{"formula": "monoclinic HfO2", "case": "point defect Ni(Hf), N↑ − N↓ equivalent to 2 μB at q = -2 and 1 μB at q = -3", "xc": "r2SCAN", "remark": "one vibration describes it poorly; from an extrapolated curve; such values missed their lab check", "Huang Rhys factor (charge -3, from the geometry of charge -2)": 71}